Computed values

Al₃Ga₃In₂N₈ in Pm was studied in HSE06@PBE, where its calculated direct gap E_g,dir equals 2.268 eV.
Within r²SCAN, Ca2PdVO5 in P-1 is found to have a calculated k-mesh bandgap (can be wider than the actual bandgap, values under 0.1 eV given as 0) of 0.00 eV.
FeTlO₃ in R3̄c (spins alternating (0001) planes) was studied in GGA-PBE (remark: doubtful), where its energy relative to the ferromagnetically initialized state equals -59.20 meV per Fe atom.
Within PET-MAD-S 1.6+D3(BJ) (machine-learned potential), a sheet of MoWS4 (+3% biaxial strain in its plane) is found to have a lowest q = 0 optical phonon frequency ν_opt (minus sign if imaginary) of 130.9 1/cm.